RPBE predicts that L12 YPd3 in Pm-3m has a magnetic moment of 0.0 μB/atom.